crystal; space group; method; ΔH_f [eV atom⁻¹]
La3 Si4 Sn2; C2/m; r2SCAN meta-GGA; -0.58
SnGe3O8; C2/m; r2SCAN meta-GGA; -1.84